HISS run on near-interfacial silicon vacancy in a SiO2/Si0.75Ge0.25 heterostructure ((001) orientation, Si0.75Ge0.25 strained in plane to match silicon), z = 4.8 Å into Si0.75Ge0.25, with z = 0 at interface 2, site surrounded by 1 Ge and 3 Si nearest neighbours (remark: one site in one model; shallow levels aren't counted; a nearby site is lower; a lower state of another sort isn't counted) finished: stable charge with the Fermi level at the VBM of Si0.75Ge0.25 = 1 e, stable charge with the Fermi level at the CBM of Si0.75Ge0.25 = -1 e